Calculated properties

Task: estimate the PBEsol result for the (010) facet of Nb$_{2}$Co$_{3}$Cu in No. 40 (d$_{slab}$ = 8.2 Å).
Answer: total magnetic moment per atom 0.04 μB per atom

Q: What does r²SCAN+rVV10 give for a Rh$_{Ti}$ center in ilmenite NiTiO$_{3}$ (1 out of 8) (remark: not the ground state)?
A: The total spin magnetic moment of the cell is 15 μB and the maximum local spin moment is 1.652 μB.

Task: estimate the HSE06 result for the (010) facet of Sc$_{5}$SbSe$_{4}$ in No. 71 (d$_{slab}$ = 9.7 Å) (remark: doubtful: it includes the strain energy of another functional's geometry).
Answer: specific surface energy 0.86 J/m²

Q: What does BEEF-vdW give for the (100) facet of Au$_{3}$InSb$_{2}$ in No. 139 (d$_{slab}$ = 7.9 Å) (remark: doubtful: it includes the strain energy of another functional's geometry)?
A: The specific surface energy is 0.54 J/m².

Task: estimate the LDA (VWN) result for U$_{2}$RuGa$_{8}$ in No. 123 (remark: not the ground state).
Answer: density of states N(E) averaged over approximately E$_{F}$ ± 0.4 eV 1.242 states/eV per atom, spin polarization ratio near the Fermi energy 29.14 % and maximum local spin moment 1.191 μB

Task: estimate the LDA result for RuCoNi in No. 12.
Answer: density of states N(E) averaged over approximately E$_{F}$ ± 0.2 eV 1.548 states/eV per atom, spin polarization ratio near the Fermi energy -5.93 % and maximum local spin moment 1.140 μB

Task: estimate the SevenNet-l3i5 (machine-learned potential) result for Mg$_{2}$MnPd$_{3}$ in No. 164 (remark: not the ground state; without LO-TO splitting).
Answer: highest phonon wavenumber at q = 0 (without LO–TO splitting) 256 cm⁻¹

Q: What does optB88-vdW give for bismuth substituting for iridium in Ca4IrO6 in R-3c, rhombohedral (1 out of 4)?
A: The total spin magnetic moment of the cell is 2 μB and the maximum local spin moment is 0.576 μB.

Task: estimate the PBEsol result for LaFe$_{2}$Si in No. 166.
Answer: elastic stiffness c12 100.9 GPa, elastic stiffness c13 48.79 GPa, elastic stiffness c33 155.9 GPa, elastic stiffness c44 22.43 GPa, maximum local spin moment 1.335 μB and Hill-averaged Poisson ratio 0.317

Task: estimate the HSE06 result for PdAu2In in P4/mmm.
Answer: density of states N(E) averaged over approximately E$_{F}$ ± 0.4 eV 0.338 states/eV per atom

Q: What does PET-OMAD-S (machine-learned potential) give for Ge$_{7}$Si$_{6}$C$_{3}$ in No. 160?
A: The formation enthalpy is 0.37 eV atom⁻¹.

Task: estimate the PBEsol result for Y$_{3}$RhGa$_{3}$Si$_{2}$ in No. 189.
Answer: calculated E$_{g}$ 0.00 eV